Computed values

With DFT (r2SCAN), we obtain for the (01-15) surface of rhombohedral Nb-Ru compound Nb4Ru (space group R-3m, no. 166) a work function Φ of 4.42 eV. Calculations on the (105) surface of orthorhombic Sc4ZrN5 (scandium zirconium nitride) (space group Immm, no. 71) with DFT (r2SCAN) yield a work function Φ of 2.41 eV. Calculations on the (20-1) surface of monoclinic Sc6O5 (scandium oxide) (space group C2/m, no. 12) with DFT (r2SCAN) yield a work function Φ of 3.05 eV. With DFT (r2SCAN), we obtain for the (010) surface of orthorhombic Y2Co5B4 (yttrium cobalt boride) (space group Fmmm, no. 69) a work function Φ of 3.17 eV. With DFT (PBEsol), we obtain for the (30-32) surface of hexagonal Pd2Si a work function Φ of 4.81 eV. Experimentally, Pd2Si (P-62m) has a work function of 5.1 eV. With r²SCAN+rVV10, we obtain for the (10-1) surface of monoclinic YCu2Te3 (yttrium copper telluride) (space group C2/m, no. 12) a work function Φ of 5.02 eV. With DFT (r2SCAN), we obtain for the (10-13) surface of Zr6N (space group P-3m1) a work function Φ of 3.86 eV. With DFT (r2SCAN), we obtain for the (110) surface of orthorhombic Sc2CuSi3 (scandium copper silicide) (space group Fmmm, no. 69) a work function Φ of 4.22 eV.